Formula	Symmetry	Case	Functional	Remark	Result
Zn4NiAuGa2	P4/mmm, #123	-	r2SCAN meta-GGA	-	calculated energy band gap 0.00 eV
Mo	Im-3m	+2.4% uniaxial strain along [001], other dimensions held	r2SCAN+rVV10	doubtful	total energy per atom referenced to zero strain 13.69 meV atom⁻¹